Simulation summary

Compound	System	Theory	Remark	Result
wurtzite AlN(0001) thin-film capacitor with its top and bottom Pt(111) electrodes shorted together	8 cation planes thick, fcc Pt strained to fit the film, abrupt single-domain model, with 1/3 N added for each outermost cation at its top interface, polarized toward the top interface, planes counted from the interface that the polarization points away from	r2SCAN+rVV10	not checked against measurements; an electrode reconstructed	layer-averaged cation Bader charge (cation layer 7) 2.40 e; layer-averaged cation Bader charge (cation layer 8) 2.36 e
tetragonal (P4mm) PbZr$_{0.5}$Ti$_{0.5}$O$_3$(001) sandwiched between short-circuited Ir(001) electrodes	17 cation planes thick, ending in (Zr,Ti)O2, ordered alloy, fcc Ir strained to fit the film, abrupt single-domain model, planes counted from the interface that the polarization points away from	r2SCAN+rVV10	not checked against measurements	layer-averaged cation Bader charge (cation layer 7) 2.46 e; layer-averaged cation Bader charge (cation layer 8) 1.40 e; layer-averaged cation Bader charge (cation layer 9) 2.46 e; layer-averaged cation Bader charge (cation layer 10) 1.40 e; layer-averaged cation Bader charge (cation layer 11) 2.46 e; layer-averaged cation Bader charge (cation layer 12) 1.40 e
a shorted capacitor of polar (Pca21) Hf0.5Zr0.5O2 (001) between RuAl(110) electrodes	8 cation planes thick, ordered alloy, CsCl-type RuAl strained to fit the film, abrupt single-domain model, polarization counted from cubic fluorite, with 1/2 H added for each outermost cation at its top interface, polarized away from the top interface, planes counted from the interface that the polarization points away from	r2SCAN+rVV10	not checked against measurements	layer-averaged cation Bader charge (cation layer 7) 2.66 e; layer-averaged cation Bader charge (cation layer 8) 2.34 e
tetragonal (P4mm) PbZr$_{0.5}$Ti$_{0.5}$O$_3$(001) sandwiched between short-circuited Pd(001) electrodes	16 cation planes thick, ending in (Zr,Ti)O2 below and PbO above, ordered alloy, fcc Pd strained to fit the film, single domain, polarized away from the top interface, planes counted from the interface that the polarization points away from	r2SCAN+rVV10	not checked against measurements; an interface reacted	layer-averaged cation Bader charge (cation layer 7) 1.40 e; layer-averaged cation Bader charge (cation layer 8) 2.46 e; layer-averaged cation Bader charge (cation layer 9) 1.40 e; layer-averaged cation Bader charge (cation layer 10) 2.46 e; layer-averaged cation Bader charge (cation layer 11) 1.40 e; layer-averaged cation Bader charge (cation layer 12) 2.46 e
short-circuited CoAl/PbTiO$_3$/CoAl (001) heterostructure with Co-terminated CoAl and with PbTiO$_3$ in the tetragonal P4mm phase	16 cation planes thick, ending in TiO2 below and PbO above, CsCl-type CoAl strained to fit the film, abrupt single-domain model, polarized away from the top interface, planes counted from the interface that the polarization points away from	r2SCAN+rVV10	not checked against measurements	layer-averaged cation Bader charge (cation layer 7) 1.43 e; layer-averaged cation Bader charge (cation layer 8) 2.30 e; layer-averaged cation Bader charge (cation layer 9) 1.43 e; layer-averaged cation Bader charge (cation layer 10) 2.30 e; layer-averaged cation Bader charge (cation layer 11) 1.43 e; layer-averaged cation Bader charge (cation layer 12) 2.30 e
orthorhombic (Pca2_1) Hf$_{0.5}$Zr$_{0.5}$O$_2$(001) ferroelectric capacitor with Ti-terminated TiN(111) electrodes at zero bias	8 cation planes thick, ordered alloy, rock-salt TiN strained to fit the film, single domain, polarization counted from cubic fluorite, with Al in place of all the outermost cations and 1/2 O removed for each outermost cation at its top interface, polarized toward the top interface, planes counted from the interface that the polarization points away from	r2SCAN+rVV10	not checked against measurements; an interface reacted	layer-averaged cation Bader charge (cation layer 7) 2.66 e; layer-averaged cation Bader charge (cation layer 8) 1.39 e
slab of hexagonal wurtzite Al$_{0.67}$Sc$_{0.33}$N(0001) in contact on both sides with the (0001) surface of short-circuited ruthenium electrodes	8 cation planes thick, ordered alloy with zigzag chains of the rarer cation, hcp Ru strained to fit the film, abrupt single-domain model, with 1/3 N removed for each outermost cation at its top interface, polarized toward the top interface, planes counted from the interface that the polarization points away from	r2SCAN+rVV10	not checked against measurements	layer-averaged cation Bader charge (cation layer 7) 2.15 e; layer-averaged cation Bader charge (cation layer 8) 1.73 e
shorted thin-film capacitor of wurtzite-structured Al$_{0.67}$Sc$_{0.33}$N(0001) with Ti-terminated TiN(111) as top and bottom electrodes	8 cation planes thick, ordered alloy with zigzag chains of the rarer cation, rock-salt TiN strained to fit the film, abrupt single-domain model, polarized from bottom to top, with one added N atom in the bottom electrode, one per 55 Å², neutral cell, planes counted from the interface that the polarization points away from	r2SCAN+rVV10	not checked against measurements; the electrode is strained by up to 5.6%; an electrode reconstructed; the added atom left the layer that it was put in	layer-averaged cation Bader charge (cation layer 7) 2.22 e; layer-averaged cation Bader charge (cation layer 8) 1.74 e
a shorted capacitor of polar (Pca21) HfO2 (001) between IrAl(110) electrodes	8 cation planes thick, CsCl-type IrAl strained to fit the film, abrupt single-domain model, polarization counted from cubic fluorite, polarized from bottom to top, with one O moved from the film's outermost layer into the electrode at the bottom interface, one per 79 Å², neutral cell, planes counted from the interface that the polarization points away from	r2SCAN+rVV10	not checked against measurements	layer-averaged cation Bader charge (cation layer 7) 2.65 e; layer-averaged cation Bader charge (cation layer 8) 2.43 e
wurtzite Al$_{0.67}$Sc$_{0.33}$N(0001) thin-film capacitor with its top and bottom Mo(110) electrodes shorted together	8 cation planes thick, ordered alloy with zigzag chains of the rarer cation, bcc Mo strained to fit the film, single domain, with Ti in place of the metal of the electrode's first plane at its top interface, polarized away from the top interface, planes counted from the interface that the polarization points away from	r2SCAN+rVV10	not checked against measurements	layer-averaged cation Bader charge (cation layer 7) 2.22 e; layer-averaged cation Bader charge (cation layer 8) 2.02 e
Mo/o-HfO$_2$/Mo stack in short circuit ((001)-oriented Pca2_1 film, (110)-oriented metal)	8 cation planes thick, bcc Mo strained to fit the film, abrupt single-domain model, polarization counted from cubic fluorite, with 1/2 O removed and 1/2 N added for each outermost cation at its top interface, polarized away from the top interface, planes counted from the interface that the polarization points away from	r2SCAN+rVV10	not checked against measurements	layer-averaged cation Bader charge (cation layer 7) 2.65 e; layer-averaged cation Bader charge (cation layer 8) 2.30 e